Calculated properties

| Crystal | Case | Theory | Remark | Result |
|---|---|---|---|---|
| B/P co-doped amorphous silica (3 B and 2 P per 14 Si, Si₂₈B₆P₄O₇₅ supercell) | one HCl molecule, at the migration bottleneck of one glass model, centred 1.49 Å from the nearest atom before gas insertion, tightest contact 1.97 Å from guest H to host O | r2SCAN on r2SCAN+rVV10 geometries | not checked against measurements; the glass is a bond-switching model; for the intact gas, which may also react with the glass; the gas reacts beyond the saddle | permeation barrier (highest point on the lowest-barrier path through the glass, relative to the free gas) 2.07 eV; energy barrier for diffusion along the easiest path through the glass (highest point minus lowest-energy site) 2.40 eV |
| P-doped silica glass (PSG, atomic P/Si = 1/8, Si₃₂P₄O₇₄ supercell) | one H2 molecule, at one cell's limiting aperture, a ring window of 9 Si, 2 P and 11 O atoms, centered 1.42 Å from the closest atom of the undeformed glass, nearest contact H–O 1.98 Å | PBE0-D3(BJ) on r2SCAN+rVV10 geometries | not checked against measurements; the glass is a bond-switching model | permeation barrier (highest point on the lowest-barrier path through the glass, relative to the free gas) 0.50 eV; energy barrier for diffusion along the easiest path through the glass (highest point minus lowest-energy site) 0.65 eV |
| OH-containing amorphous SiO₂ (OH/Si molar ratio 1/6, cell composition Si₃₆O₇₅H₆) | one NH3 molecule, diffusion bottleneck of a single cell, in an Si11O11 ring, centered 2.04 Å from the closest atom of the guest-free glass, closest contact d(H–O) = 2.18 Å | PBE0-D3(BJ) on r2SCAN+rVV10 geometries | not checked against measurements; the glass is a bond-switching model; one of the path's saddles is unconfirmed, so the barrier may be too low; a lower path may be missing | permeation barrier (highest point on the lowest-barrier path through the glass, relative to the free gas) -0.12 eV; energy barrier for diffusion along the easiest path through the glass (highest point minus lowest-energy site) 0.71 eV |
| hydrogenated amorphous silicon carbon nitride (SiCN:H) with 39 at.% H (model composition Si₃₆N₂₂C₂₈H₅₄) | one N2 molecule, bottleneck of one supercell, Si12C5N7 ring, centered 1.42 Å from the nearest atom of the pristine host, shortest guest–host distance 2.06 Å for N···H | r2SCAN on r2SCAN+rVV10 geometries | not checked against measurements; the glass is a bond-switching model | permeation barrier (highest point on the lowest-barrier path through the glass, relative to the free gas) 1.69 eV; energy barrier for diffusion along the easiest path through the glass (highest point minus lowest-energy site) 1.77 eV |
| Si₂N₂O (amorphous) | one He atom, at one cell's limiting aperture, a ring window of 7 Si, 6 N and 1 O atoms, centered 1.91 Å from the closest atom of the undeformed glass, nearest contact He–O 2.04 Å | PBE0-D3(BJ) on r2SCAN+rVV10 geometries | not checked against measurements; a learned potential made the glass | permeation barrier (highest point on the lowest-barrier path through the glass, relative to the free gas) 0.88 eV; energy barrier for diffusion along the easiest path through the glass (highest point minus lowest-energy site) 0.81 eV |
| bond-switch-generated a-SiO₂ of normal density | one triplet O2 molecule, at the limiting constriction of one model cell, a ring with 10 Si and 10 O, centered 2.62 Å from the closest atom of the gas-free glass, tightest contact O–O at 2.64 Å | r2SCAN on r2SCAN+rVV10 geometries | the same calculation in r2SCAN+rVV10 missed its lab check on average over such films; the glass is a bond-switching model; the search can miss sites where the gas takes an electron or reacts | permeation barrier (highest point on the lowest-barrier path through the glass, relative to the free gas) 0.33 eV; energy barrier for diffusion along the easiest path through the glass (highest point minus lowest-energy site) 0.43 eV |
| ZrO₂ (amorphous) | one Kr atom, diffusion bottleneck of a single cell, in an Zr5O5 ring, centered 1.78 Å from the closest atom of the guest-free glass, closest contact d(Kr–O) = 2.50 Å | r2SCAN+rVV10 | not checked against measurements; a learned potential made the glass; bonds of the glass change; a lower path may be missing | permeation barrier (highest point on the lowest-barrier path through the glass, relative to the free gas) 6.51 eV; energy barrier for diffusion along the easiest path through the glass (highest point minus lowest-energy site) 4.57 eV; ZPE-corrected minus uncorrected permeation barrier 0.02 eV |
| p-OSG (SiCOH) with 2 CH3 per 3 Si (cell composition Si₂₇C₁₈O₄₅H₅₄) | one H2 molecule | r2SCAN on r2SCAN+rVV10 geometries | not checked against measurements; the glass is a bond-switching model; in some cells a lower path may be missing, or the gas only turns or shifts at the saddle, or the top is approximate, as no saddle converged, or one of the path's saddles is unconfirmed, so the barrier may be too low | median permeation barrier over 5 cells (highest point on the lowest-barrier path through the glass, relative to the free gas) 0.00 eV; overall diffusion barrier along the optimal minimum-energy path (MEP) through the glass, referenced to the lowest-energy site (5-cell median) 0.03 eV |
| Si₃N₄ (amorphous) | one Kr atom, at the bottleneck found in one amorphous cell, encircled by 5 Si and 5 N atoms, centered 1.68 Å from the closest unperturbed network atom, Kr and Si making the closest contact at 2.39 Å | r2SCAN+rVV10 | not checked against measurements; a learned potential made the glass; bonds of the glass change; a lower path may be missing | permeation barrier (highest point on the lowest-barrier path through the glass, relative to the free gas) 8.85 eV; energy barrier for diffusion along the easiest path through the glass (highest point minus lowest-energy site) 7.18 eV; ZPE-corrected minus uncorrected permeation barrier 0.03 eV |
| methyl-terminated OSG (SiCOH) with Me/Si = 1.0 (Si₂₂C₂₂O₃₃H₆₆ cell) | one He atom, at the migration bottleneck of one glass model, centred 1.49 Å from the nearest atom before gas insertion, tightest contact 2.26 Å from guest He to host H | rev-vdW-DF2 on r2SCAN+rVV10 geometries | not checked against measurements; the glass is a bond-switching model | permeation barrier (highest point on the lowest-barrier path through the glass, relative to the free gas) 0.22 eV; energy barrier for diffusion along the easiest path through the glass (highest point minus lowest-energy site) 0.27 eV |
| hydrogenated a-C containing 36 atom % H (C₉₆H₅₄ supercell) | one CO2 molecule | rev-vdW-DF2 on r2SCAN+rVV10 geometries | not checked against measurements; the glass is a bond-switching model; for the intact gas, which may also react with the glass | median permeation barrier over 5 cells (highest point on the lowest-barrier path through the glass, relative to the free gas) 1.96 eV; overall diffusion barrier along the optimal minimum-energy path (MEP) through the glass, referenced to the lowest-energy site (5-cell median) 1.96 eV |
| Ta₂O₅ (amorphous) | one N2 molecule | rev-vdW-DF2 on r2SCAN+rVV10 geometries | not checked against measurements; a learned potential made the glass; in some cells a lower path may be missing, or what the saddle joins is unconfirmed, or the top is approximate, as no saddle converged | median permeation barrier over 5 cells (highest point on the lowest-barrier path through the glass, relative to the free gas) 2.75 eV; overall diffusion barrier along the optimal minimum-energy path (MEP) through the glass, referenced to the lowest-energy site (5-cell median) 2.51 eV |
| sp²-bonded a-BN | one H2 molecule, at the bottleneck found in one amorphous cell, encircled by 8 B and 8 N atoms, centered 2.03 Å from the closest unperturbed network atom, H and B making the closest contact at 2.16 Å | r2SCAN on r2SCAN+rVV10 geometries | not checked against measurements; the glass is a bond-switching model; for the intact gas, which may also react with the glass | permeation barrier (highest point on the lowest-barrier path through the glass, relative to the free gas) 0.61 eV; energy barrier for diffusion along the easiest path through the glass (highest point minus lowest-energy site) 0.62 eV |
| a-SiN:H ([H] = 20 at.%, cell composition Si₄₄N₆₂H₂₆) | one CO molecule, at the bottleneck of one cell, in a ring of 9 Si and 9 N atoms, centered 1.87 Å from the nearest atom of the unperturbed glass, shortest contact C–H 1.84 Å | PBE0-D3(BJ) on r2SCAN+rVV10 geometries | not checked against measurements; the glass is a bond-switching model; for the intact gas, which may also react with the glass | permeation barrier (highest point on the lowest-barrier path through the glass, relative to the free gas) 0.90 eV; energy barrier for diffusion along the easiest path through the glass (highest point minus lowest-energy site) 1.39 eV |
| amorphous silicon oxyfluoride (SiOF) whose F atomic fraction is 7% (represented by Si₃₆F₈O₆₈) | one He atom, diffusion bottleneck of a single cell, in an Si8O8 ring, centered 2.41 Å from the closest atom of the guest-free glass, closest contact d(He–O) = 2.52 Å | rev-vdW-DF2 on r2SCAN+rVV10 geometries | not checked against measurements; the glass is a bond-switching model | permeation barrier (highest point on the lowest-barrier path through the glass, relative to the free gas) 0.09 eV; energy barrier for diffusion along the easiest path through the glass (highest point minus lowest-energy site) 0.14 eV |
| hydrogenated amorphous silicon carbon nitride (SiCN:H) with 21 at.% H (model composition Si₄₆N₃₂C₂₆H₂₈) | one Kr atom, one cell's bottleneck, ring composition 6 Si, 3 C, 3 N, center 0.7 Å from the nearest unperturbed host atom, shortest guest–host distance 2.34 Å (Kr–H) | PBE0-D3(BJ) on r2SCAN+rVV10 geometries | not checked against measurements; the glass is a bond-switching model; bonds of the glass change | permeation barrier (highest point on the lowest-barrier path through the glass, relative to the free gas) 4.90 eV |
| a-SiOCN containing 11 at.% H (Si₄₀O₄₀N₁₈C₁₀H₁₄ cell) | one CO molecule, at one cell's limiting aperture, a ring window of 7 Si, 2 N and 5 O atoms, centered 1.76 Å from the closest atom of the undeformed glass, nearest contact C–O 2.35 Å | r2SCAN on r2SCAN+rVV10 geometries | not checked against measurements; the glass is a bond-switching model; for the intact gas, which may also react with the glass | permeation barrier (highest point on the lowest-barrier path through the glass, relative to the free gas) 2.18 eV; energy barrier for diffusion along the easiest path through the glass (highest point minus lowest-energy site) 2.33 eV |
| Al₂O₃ (amorphous) | one H2 molecule | r2SCAN on r2SCAN+rVV10 geometries | not checked against measurements; a learned potential made the glass | median permeation barrier over 5 cells (highest point on the lowest-barrier path through the glass, relative to the free gas) 2.14 eV; overall diffusion barrier along the optimal minimum-energy path (MEP) through the glass, referenced to the lowest-energy site (5-cell median) 1.84 eV |
| a-Si:H supercell of composition H₁₂Si₁₀₈ (hydrogen atomic fraction 10%) | one NH3 molecule, bottleneck of one cell, d(center–nearest atom) = 1.72 Å in the unperturbed host, guest–host d_min = 1.70 Å for H···H | rev-vdW-DF2 on r2SCAN+rVV10 geometries | not checked against measurements; a learned potential made the glass; for the intact gas, which may also react with the glass; what the saddle joins is unconfirmed; a lower path may be missing; the top is approximate, as no saddle converged | permeation barrier (highest point on the lowest-barrier path through the glass, relative to the free gas) 1.58 eV; energy barrier for diffusion along the easiest path through the glass (highest point minus lowest-energy site) 1.72 eV |
| Al₃O₃N (amorphous) | one He atom, one cell's bottleneck, ring atoms: 4 Al + 1 N + 3 O, center to nearest atom of undisturbed glass: 1.7 Å, shortest contact: He–Al 1.87 Å | rev-vdW-DF2 on r2SCAN+rVV10 geometries | not checked against measurements; a learned potential made the glass | permeation barrier (highest point on the lowest-barrier path through the glass, relative to the free gas) 1.92 eV; energy barrier for diffusion along the easiest path through the glass (highest point minus lowest-energy site) 1.54 eV |
| AlN (amorphous) | one He atom | rev-vdW-DF2 on r2SCAN+rVV10 geometries | not checked against measurements; a learned potential made the glass; in some cells counted from a lower form of the glass | median permeation barrier over 5 cells (highest point on the lowest-barrier path through the glass, relative to the free gas) 2.47 eV; overall diffusion barrier along the optimal minimum-energy path (MEP) through the glass, referenced to the lowest-energy site (5-cell median) 1.88 eV |
| organosilicate glass (SiCOH) with 25% of the bridging O atoms replaced by CH₂ (Si₃₂C₁₆O₄₈H₃₂ supercell) | one Ne atom, one cell's bottleneck, ring composition 8 Si, 2 C, 6 O, center 1.51 Å from the nearest unperturbed host atom, shortest guest–host distance 2.34 Å (Ne–H) | r2SCAN on r2SCAN+rVV10 geometries | not checked against measurements; the glass is a bond-switching model | permeation barrier (highest point on the lowest-barrier path through the glass, relative to the free gas) 0.27 eV; energy barrier for diffusion along the easiest path through the glass (highest point minus lowest-energy site) 0.33 eV |
| a-SiBCN containing 8 at.% H (Si₂₈B₂₄N₅₄C₈H₁₀ cell) | one H2O molecule, at the migration bottleneck of one glass model, centred 1.7 Å from the nearest atom before gas insertion, tightest contact 1.63 Å from guest O to host B | PBE0-D3(BJ) on r2SCAN+rVV10 geometries | not checked against measurements; the glass is a bond-switching model; for the intact gas, which may also react with the glass; the gas only turns or shifts at the saddle | permeation barrier (highest point on the lowest-barrier path through the glass, relative to the free gas) 0.18 eV; energy barrier for diffusion along the easiest path through the glass (highest point minus lowest-energy site) 1.37 eV |
| Si₄O₅N₂ (amorphous) | one HCl molecule, at one cell's limiting aperture, a ring window of 8 Si, 4 N and 4 O atoms, centered 1.86 Å from the closest atom of the undeformed glass, nearest contact H–O 2.03 Å | rev-vdW-DF2 on r2SCAN+rVV10 geometries | not checked against measurements; a learned potential made the glass; for the intact gas, which may also react with the glass | permeation barrier (highest point on the lowest-barrier path through the glass, relative to the free gas) 3.03 eV; energy barrier for diffusion along the easiest path through the glass (highest point minus lowest-energy site) 3.24 eV |
| Si₃₀C₁₀O₅₅H₃₀ supercell representing OSG (SiCOH) with 1 terminal methyl per 3 Si | one CO2 molecule, at the migration bottleneck of one glass model, centred 1.24 Å from the nearest atom before gas insertion, tightest contact 2.37 Å from guest C to host H | PBE0-D3(BJ) on r2SCAN+rVV10 geometries | not checked against measurements; the glass is a bond-switching model; one of the path's saddles is unconfirmed, so the barrier may be too low | permeation barrier (highest point on the lowest-barrier path through the glass, relative to the free gas) 0.26 eV; energy barrier for diffusion along the easiest path through the glass (highest point minus lowest-energy site) 0.63 eV |
| hydrogenated amorphous silicon carbide (SiC:H) with 42% H (modelled as Si40C44H60) | one triplet O2 molecule, at one cell's bottleneck, centred 1.66 Å from the nearest atom of the undisturbed glass, closest contact O to H 1.99 Å | r2SCAN+rVV10 | not checked against measurements; the glass is a bond-switching model; the search can miss sites where the gas takes an electron or reacts | permeation barrier (highest point on the lowest-barrier path through the glass, relative to the free gas) 0.80 eV; energy barrier for diffusion along the easiest path through the glass (highest point minus lowest-energy site) 0.94 eV; ZPE-corrected minus uncorrected permeation barrier 0.04 eV |
| non-crystalline SiOₓ of composition x = 1.5 (Si₄₄O₆₆ cell) | one H2 molecule | r2SCAN on r2SCAN+rVV10 geometries | not checked against measurements; the glass is a bond-switching model | median permeation barrier over 5 cells (highest point on the lowest-barrier path through the glass, relative to the free gas) 0.39 eV; overall diffusion barrier along the optimal minimum-energy path (MEP) through the glass, referenced to the lowest-energy site (5-cell median) 0.45 eV |
| hydrogen-free a-SiOC containing 9 at.% carbon (Si₄₂C₁₀O₆₄ cell) | one H2 molecule, at one cell's limiting aperture, a ring window of 6 Si, 1 C and 5 O atoms, centered 1.72 Å from the closest atom of the undeformed glass, nearest contact H–O 2.18 Å | PBE0-D3(BJ) on r2SCAN+rVV10 geometries | not checked against measurements; the glass is a bond-switching model | permeation barrier (highest point on the lowest-barrier path through the glass, relative to the free gas) 0.93 eV; energy barrier for diffusion along the easiest path through the glass (highest point minus lowest-energy site) 1.08 eV |